Calculated properties

| Formula | Symmetry | Functional | Frequency of the lowest Γ-point optical mode (negative values denote imaginary frequencies) [cm-1] |
|---|---|---|---|
| Hf2Si3C5 | I-4m2 | PBEsol | 53.38 |